DFT results

According to DFT-PBEsol, a lithium-for-zinc substitution (site 1 of 2) in ordered Zn0.8Cd0.2S in I-4m2, #119 (with 12.5% lithium) has a lattice constant a of 3.831 Å, a lattice constant c of 27.57 Å, a mean distance from the doped site to its 4 nearest neighbours of 2.363 Å and a change in volume per atom of -0.259 %.
At the DFT-PBEsol level, In substituting for Zn in ZnCd3O4 in P-43m (1 in 4) (remark: doubtful: it includes the strain energy of another functional's geometry) shows a substitution energy of -0.6 eV.